Computed values

We ran PBEsol on a C-on-B substitution (C$_{\mathrm{B}}$) (site 4 of 4) in B$_3$Si [Imma, orthorhombic] (substitution level 1/24) and found that its ΔE$_{sub}$ is 1.79 eV.
We ran r2SCAN on a Zr-on-Ga substitution (Zr$_{\mathrm{Ga}}$) (site 1 of 3) in Ga$_7$Te$_{10}$ [R32, rhombohedral] (substitution level 1/14) and found that its ΔE$_{sub}$ is 0.68 eV.
We ran SevenNet-l3i5 (machine-learned potential) on Pb substituting for Cd (site 4 of 4) in MgCd4S3Se2 [Cm] (1 in 16) and found that its ΔE$_{sub}$ is 0.65 eV.
When a vanadium-on-Si substitution in Cu$_2$HgS$_2$Se$_2$Si [C2, monoclinic] (substitution level 1/4) is calculated with r²SCAN+D3(BJ)-ATM, the ΔE$_{sub}$ is -0.44 eV.
When Mo substituting for Ti in Ti2WNi [Fm-3m] (1 in 16) is calculated with PBEsol, the ΔE$_{sub}$ is 0.44 eV.
When a N-on-O substitution (N$_{\mathrm{O}}$) (next to 1 Cr, 2 Ni and 1 Zn) in CrNiO$_4$Zn [Imma, orthorhombic] (substitution level 1/16) is calculated with r²SCAN+rVV10 (remark: doubtful: it includes the strain energy of another functional's geometry), the ΔE$_{sub}$ is 3.28 eV.
We ran r2SCAN on a Ti-on-Zr substitution (Ti$_{\mathrm{Zr}}$) (17-fold site) in CSb$_3$Zr$_5$ [P6$_3$/mcm, hexagonal] (substitution level 1/20) and found that its ΔE$_{sub}$ is 0.71 eV.
We ran HSE06 on a Br-on-F substitution (Br$_{\mathrm{F}}$) (site 2 of 6) in Ba$_2$F$_6$OTi [Cc, monoclinic] (substitution level 1/24) (remark: doubtful: it includes the strain energy of another functional's geometry) and found that its ΔE$_{sub}$ is 3.60 eV.
When C substituting for N in Zr3GaN [Cmcm] (1 in 6) is calculated with r²SCAN+D3(BJ), the ΔE$_{sub}$ is 2.02 eV.
We ran SevenNet-0 (machine-learned potential) on a Co-on-Pd substitution (Co$_{\mathrm{Pd}}$) in Mg$_5$PdZn$_2$ [Fmmm, orthorhombic] (substitution level 1/8) (remark: doubtful) and found that its ΔE$_{sub}$ is 2.26 eV.
We ran r2SCAN on a C-on-As substitution (C$_{\mathrm{As}}$) (site 2 of 3) in As$_7$Ga$_6$In [R3, rhombohedral] (substitution level 1/14) and found that its ΔE$_{sub}$ is 2.74 eV.
We ran r2SCAN on Fe substituting for Zn in Zn2SiO4 [I-42d] (1 in 12) and found that its ΔE$_{sub}$ is 0.97 eV.
We ran vdW-DF-C09 on an Au-on-Ag substitution (Au$_{\mathrm{Ag}}$) in Ag$_3$Sn [Pm$\bar{3}$m, cubic] (substitution level 1/24) (remark: doubtful: it includes the strain energy of another functional's geometry) and found that its ΔE$_{sub}$ is -0.14 eV.
We ran r²SCAN+SOC on a Si-on-Ge substitution (Si$_{\mathrm{Ge}}$) in AsCuGeS [R3m, rhombohedral] (substitution level 1/13) and found that its ΔE$_{sub}$ is -0.36 eV.
When a W-on-Mo substitution (W$_{\mathrm{Mo}}$) in MoRuTaTi [F$\bar{4}$3m, cubic] (substitution level 1/8) is calculated with r2SCAN, the ΔE$_{sub}$ is 0.42 eV.
When Zr substituting for Ta (13-fold site) in Ta3Mn [P4/mmm] (1 in 24) is calculated with r²SCAN+SOC (remark: doubtful: it includes the strain energy of another functional's geometry), the ΔE$_{sub}$ is 0.55 eV.
We ran PBEsol on an In-on-Sn substitution (In$_{\mathrm{Sn}}$) in La$_4$Se$_3$Sn [I4/mmm, tetragonal] (substitution level 1/4) and found that its ΔE$_{sub}$ is 0.87 eV.
When an Ir-on-Os substitution (Ir$_{\mathrm{Os}}$) in Cl$_6$HOs [C2/m, monoclinic] (substitution level 1/4) is calculated with MACE-MPA-0 (machine-learned potential) (remark: doubtful: it includes the strain energy of another functional's geometry), the ΔE$_{sub}$ is 0.39 eV.
We ran PBEsol on Al substituting for Co in CoC4N6 [Pnnm] (1 in 4) and found that its ΔE$_{sub}$ is -3.10 eV.
When a Ga-on-Sn substitution (Ga$_{\mathrm{Sn}}$) (site 2 of 2) in MgSn$_3$ [I4/mmm, tetragonal] (substitution level 1/24) is calculated with HSE06, the ΔE$_{sub}$ is -0.15 eV.
When an Y-on-Ca substitution (Y$_{\mathrm{Ca}}$) in calcium thiosilicate (Ca$_2$SiS$_4$) [Fddd, orthorhombic] (substitution level 1/8) is calculated with MS0 (remark: doubtful: it includes the strain energy of another functional's geometry), the ΔE$_{sub}$ is 1.25 eV.
When a Ga-on-Cd substitution (Ga$_{\mathrm{Cd}}$) (site 3 of 3) in Cd$_3$S$_3$Te$_2$Zn$_2$ [Cm, monoclinic] (substitution level 1/9) is calculated with LDA (remark: doubtful: it includes the strain energy of another functional's geometry), the ΔE$_{sub}$ is 0.90 eV.
We ran mBEEF on a Pb-on-Ta substitution (Pb$_{\mathrm{Ta}}$) in O$_6$Ta$_2$V [P4$_2$/mnm, tetragonal] (substitution level 1/8) (remark: not the ground state; doubtful: it includes the strain energy of another functional's geometry) and found that its ΔE$_{sub}$ is 5.83 eV.
When an In-on-Ge substitution (In$_{\mathrm{Ge}}$) in GeN$_2$Ti$_4$ [Cmcm, orthorhombic] (substitution level 1/6) is calculated with PET-MAD-S 1.6 (machine-learned potential), the ΔE$_{sub}$ is 1.77 eV.
We ran PET-OMat-S (machine-learned potential) on Pb substituting for Ga in a sheet of In3GaSe3S (1 in 4) and found that its ΔE$_{sub}$ is 1.04 eV.
We ran PBEsol+D3 on a Se-on-Cl substitution (Se$_{\mathrm{Cl}}$) in Ba$_3$Cl$_2$Si [Immm, orthorhombic] (substitution level 1/10) (remark: doubtful: it includes the strain energy of another functional's geometry) and found that its ΔE$_{sub}$ is 0.47 eV.
When a Pb-on-Sn substitution (Pb$_{\mathrm{Sn}}$) in stannite Cu$_2$HgS$_4$Sn (substitution level 1/4) is calculated with vdW-DF3-opt1 (remark: doubtful: it includes the strain energy of another functional's geometry), the ΔE$_{sub}$ is 0.82 eV.
We ran r²SCAN+SOC on a P-on-N substitution (P$_{\mathrm{N}}$) (site 3 of 3) in HfN$_6$Ta$_5$ [P$\bar{3}$m1, trigonal] (substitution level 1/24) (remark: doubtful: it includes the strain energy of another functional's geometry) and found that its ΔE$_{sub}$ is 2.29 eV.
When a Pd-on-Ir substitution (Pd$_{\mathrm{Ir}}$) in IrSnY [Pnma, orthorhombic] (substitution level 1/8) is calculated with r2SCAN, the ΔE$_{sub}$ is -0.20 eV.
We ran MS0 on a vanadium-on-Ag substitution in 2H-silver aluminium oxide (substitution level 1/8) (remark: doubtful: it includes the strain energy of another functional's geometry) and found that its ΔE$_{sub}$ is 0.10 eV.
We ran MACE-MPA-0 (machine-learned potential) on a Pd-on-Pt substitution (Pd$_{\mathrm{Pt}}$) in IrMgPtTi [I$\bar{4}$m2, tetragonal] (substitution level 1/8) and found that its ΔE$_{sub}$ is 0.56 eV.
We ran PET-OMat-S (machine-learned potential) on Mn substituting for Al (next to 8 Al and 4 Ti) in TiAl2 [I41/amd] (1 in 16) and found that its ΔE$_{sub}$ is 0.54 eV.